Formula  System  Method  Bond angle H-O-N [degrees]
β-silicon nitride  defect pair of an oxygen interstitial and a hydrogen interstitial (Oᵢ–Hᵢ), charge +1, C1 symmetry, atom: the defect's O, with 1 H and 1 N as neighbours  DFT (r2SCAN)  104